{"formula": "acid hydrolysis of the B-O bond in BF₂-OSi(OH)₃ (a borosilicate glass cluster model) with H₃O⁺ in aqueous solution", "case": "3 additional explicit water molecules, 1 M etchant, associative mechanism", "xc": "LC-ωPBE-D3(BJ)/SMD//B3LYP-D4", "remark": "this method missed its lab check; probably too high, as the hydronium must stay beside the bond", "Gibbs energy of the reactant complex relative to the separated reactants (25 °C) [kJ/mol]": 33.9, "Gibbs energy of the first transition state relative to the separated reactants (B-O forms and H transfer, 25 °C) [kJ/mol]": 34.7, "Gibbs energy of the first intermediate relative to the separated reactants (adduct, 25 °C) [kJ/mol]": 3.8, "Gibbs energy of the second intermediate relative to the separated reactants (adduct, 25 °C) [kJ/mol]": 11.4, "Gibbs energy of the product complex relative to the separated reactants (25 °C) [kJ/mol]": 11.8}
{"formula": "the aqueous cleavage of the Si-O bond of Si(CH2Cl)(OH)2-OSiH3 (a cluster model of a low-k film or a silane's monolayer) by F⁻", "case": "3 further explicit waters, etchant at 1 mol/L, associative path", "xc": "ωB97M-V/C-PCM//B3LYP-D4", "remark": "this method missed its lab check", "Gibbs energy of the reactant complex relative to the separated reactants (25 °C) [kJ/mol]": 6.8, "Gibbs energy of the first transition state relative to the separated reactants (Si-F forms, 25 °C) [kJ/mol]": 36.5, "Gibbs energy of the intermediate relative to the separated reactants (adduct, 25 °C) [kJ/mol]": 23.0, "Gibbs energy of the second transition state relative to the separated reactants (Si-O breaks, 25 °C) [kJ/mol]": 56.0, "Gibbs energy of the product complex relative to the separated reactants (25 °C) [kJ/mol]": 27.4}
{"formula": "H₃PO₄-induced splitting of GeCl(OH)₂-OGeH₃ (GeO₂ model cluster) at its Ge–O bond under aqueous conditions", "case": "3 additional explicit water molecules, 1 M etchant, associative mechanism", "xc": "ωB97M-V/SMD//B3LYP-D4", "remark": "this method missed its lab check", "Gibbs energy of the reactant complex relative to the separated reactants (25 °C) [kJ/mol]": 15.9, "Gibbs energy of the first transition state relative to the separated reactants (Ge-O forms, 25 °C) [kJ/mol]": 23.1, "Gibbs energy of the first intermediate relative to the separated reactants (adduct, 25 °C) [kJ/mol]": 12.6, "Gibbs energy of the second transition state relative to the separated reactants (H transfer, 25 °C) [kJ/mol]": 21.3, "Gibbs energy of the second intermediate relative to the separated reactants (adduct, 25 °C) [kJ/mol]": 19.0, "Gibbs energy of the product complex relative to the separated reactants (25 °C) [kJ/mol]": 42.5}
{"formula": "aqueous reaction of HF with Si(NH₂)₂(OH)–NH₂ (a molecular model of silicon nitride) to cleave the Si–N linkage", "case": "3 additional explicit water molecules, 1 M etchant, associative mechanism", "xc": "PBE0-D3(BJ)/SMD//B3LYP-D4", "remark": "this method missed its lab check", "Gibbs energy of the reactant complex relative to the separated reactants (25 °C) [kJ/mol]": -16.7, "Gibbs energy of the first transition state relative to the separated reactants (Si-F forms, 25 °C) [kJ/mol]": 12.3, "Gibbs energy of the first intermediate relative to the separated reactants (adduct, 25 °C) [kJ/mol]": -50.6, "Gibbs energy of the second intermediate relative to the separated reactants (adduct, 25 °C) [kJ/mol]": -49.6, "Gibbs energy of the second transition state relative to the separated reactants (Si-N breaks, 25 °C) [kJ/mol]": -31.8, "Gibbs energy of the product complex relative to the separated reactants (25 °C) [kJ/mol]": -90.5}